Q: What does r²SCAN+rVV10 give for aluminum substituting for nickel in NiZrSi (space group P4/nmm) (1 in 8)?
A: The substitution energy is 0.46 eV.

Task: estimate the DFT-r2SCAN result for Ga substituting for In (site 3 of 3) in Ca2In8Sn (space group Cmmm) (1 in 24).
Answer: substitution energy 0.25 eV

Task: estimate the SevenNet-l3i5 (machine-learned potential) result for antimony substituting for germanium in La₃GeSe₂ (space group C2/m) (1 in 5).
Answer: substitution energy -0.54 eV

Q: What does r²SCAN+rVV10 give for copper substituting for nickel (5-fold site) in Ni₃YSi₃ (space group I4/mmm) (1 in 12)?
A: The substitution energy is 0.97 eV.

Q: What does DFT-r2SCAN give for Cd substituting for Mg in Mg2Y3Al (space group P-3m1) (1 in 12)?
A: The substitution energy is -0.57 eV.

Q: What does r²SCAN+rVV10 give for S substituting for Se in P2Se (space group P21/m) (1 in 8)?
A: The substitution energy is -0.25 eV.

Task: estimate the DFT-PBEsol result for tantalum substituting for hafnium (9-fold site) in Ga₃CuHf₃ (space group C2/m) (1 in 18).
Answer: substitution energy 0.85 eV

Q: What does DFT-r2SCAN give for Sn substituting for Mg in MgC2 (space group P42/mnm) (1 in 8)?
A: The substitution energy is 4.55 eV.